Calculated properties

rutile TiO2 with 4 Ga for Ti and 4 Sb for Ti in 8 formula units (lowest arrangement found, stress-free, space group P-421m, the ideal rutile cell's axes a ≤ b) was studied in PBEsol on r2SCAN+rVV10 geometries (remark: this method missed its lab check), where its optical dielectric constant along the a axis equals 4.47, its optical dielectric constant along the b axis equals 4.47 and its electronic (ion-clamped) permittivity along c equals 4.78.

Within PBEsol, Ba-substituted rutile TiO2 (8-f.u. supercell, 2 Ba_Ti, 2 oxygen vacancies) (lowest arrangement found, stress-free, space group Ima2, the ideal rutile cell's axes a ≤ b) (remark: the same calculation in PBEsol on the r2SCAN+rVV10 structure missed its lab check; the rutile cell is probably only metastable; the rutile cell is partly reconstructed; functionals give different space groups) is found to have an optical dielectric constant along the a axis of 4.55, an optical dielectric constant along the b axis of 4.55 and an electronic (ion-clamped) permittivity along c of 5.03.

Within PBEsol, MgO in the rock-salt structure with Be occupying 4 of the 16 Mg sites in the cell (one quasi-random cell, (111) film clamped to the lattice of NbN, space group P1, pseudocubic axes a ≤ b ≤ c) (remark: the same calculation in PBEsol on the r2SCAN+rVV10 structure missed its lab check; the rock-salt cell is probably only metastable; the rock-salt cell is far from its ideal form; for one orientation of the dopants) is found to have an optical dielectric constant along the a axis of 3.02, an optical dielectric constant along the b axis of 3.05 and an electronic (ion-clamped) permittivity along c of 3.13.

anatase TiO2 with 1 Sn for Ti in 16 formula units (stress-free, space group P-4m2, the ideal anatase cell's axes a ≤ b) was studied in PBEsol on r2SCAN+rVV10 geometries (remark: this method missed its lab check), where its optical dielectric constant along the a axis equals 6.61, its optical dielectric constant along the b axis equals 6.61 and its electronic (ion-clamped) permittivity along c equals 6.11.

perovskite-type SrTiO3 in which barium replaces 1 of the strontium atoms in 4 formula units ((001) film clamped to the lattice of SrVO3, space group Cmm2, pseudocubic axes a ≤ b) was studied in PBEsol on r2SCAN+rVV10 geometries (remark: this method missed its lab check; for one orientation of the dopants), where its optical dielectric constant along the a axis equals 6.20, its optical dielectric constant along the b axis equals 6.15 and its electronic (ion-clamped) permittivity along c equals 5.39.

Within PBEsol on r2SCAN+rVV10 geometries, Ruddlesden-Popper Sr3Ti2O7 with 1 La_Sr + 1 Na_Sr in a supercell of 2 formula units (lowest arrangement found, stress-free, space group P1, the ideal Ruddlesden-Popper cell's axes a ≤ b) (remark: this method missed its lab check) is found to have an optical dielectric constant along the a axis of 5.47, an optical dielectric constant along the b axis of 5.49 and an electronic (ion-clamped) permittivity along c of 5.02.

rutile-type TiO2 with 1 substitutional Al on the Ti sublattice and 1 interstitial H per 8-formula-unit cell (lowest arrangement found, (001) film at -2% biaxial strain, space group P1, the ideal rutile cell's axes a ≤ b) was studied in PBEsol on r2SCAN+rVV10 geometries (remark: this method missed its lab check), where its optical dielectric constant along the a axis equals 6.60, its optical dielectric constant along the b axis equals 6.69 and its electronic (ion-clamped) permittivity along c equals 7.49.

Within LDA, SrTiO3 (perovskite, 8 f.u. cell, 1 Na in place of Sr, 1 F in place of O) (lowest arrangement found, stress-free, space group Cm, pseudocubic axes a ≤ b ≤ c) (remark: the same calculation in PBEsol on the r2SCAN+rVV10 structure missed its lab check) is found to have an optical dielectric constant along the a axis of 5.90, an optical dielectric constant along the b axis of 6.13 and an electronic (ion-clamped) permittivity along c of 6.13.

CaTiO3 (perovskite, 8 f.u. cell, 1 Y in place of Ti, 1 F in place of O) (lowest arrangement found, stress-free, space group P1, pseudocubic axes a ≤ b ≤ c) was studied in PBEsol (remark: the same calculation in PBEsol on the r2SCAN+rVV10 structure missed its lab check), where its optical dielectric constant along the a axis equals 5.51, its optical dielectric constant along the b axis equals 5.52 and its electronic (ion-clamped) permittivity along c equals 5.30.

Within PBEsol on r2SCAN+rVV10 geometries, rutile-type TiO2 with 2 substitutional Ga on the Ti sublattice and 1 vacancy on the O sublattice per 8-formula-unit cell (lowest arrangement found, (110) film at 0% biaxial strain, space group Cm, the ideal rutile cell's axes a ≤ b) (remark: this method missed its lab check; for one orientation of the dopants) is found to have an optical dielectric constant along the a axis of 6.11, an optical dielectric constant along the b axis of 6.11 and an electronic (ion-clamped) permittivity along c of 7.01.

Within LDA, anatase TiO2 with 2 Bi for Ti and 1 O vacancy in 8 formula units (lowest arrangement found, stress-free, space group P-1, the ideal anatase cell's axes a ≤ b) (remark: the same calculation in PBEsol on the r2SCAN+rVV10 structure missed its lab check; the anatase cell is probably only metastable) is found to have an optical dielectric constant along the a axis of 5.84, an optical dielectric constant along the b axis of 6.45 and an electronic (ion-clamped) permittivity along c of 6.09.

a perovskite-type SrTiO3/BaTiO3 superlattice with (110) interfaces (3 and 1 cation planes in turn, stress-free, space group Pm, pseudocubic axes a ≤ b) was studied in LDA (remark: the same calculation in PBEsol on the r2SCAN+rVV10 structure missed its lab check), where its optical dielectric constant along the a axis equals 6.38, its optical dielectric constant along the b axis equals 6.38 and its electronic (ion-clamped) permittivity along c equals 6.38.